Computed values

Within r2SCAN+rVV10, antimony at the molybdenum position (SbMo) in hexagonal MoTe$_2$ (remark: this charge state isn't settled) is found to have a shortest Sb–Te separation, defect charge -1 of 2.83 Å and a Sb off-site displacement, q = -1 of 0.51 Å. Within r2SCAN+rVV10, Sb on As's site in α-As2Te3 in C2/m (on the 4i site with 3 Te neighbours at a mean 2.67 Å) is found to have a shortest Sb–Te separation, defect charge 0 of 2.81 Å and a Sb off-site displacement, q = 0 of 0.20 Å.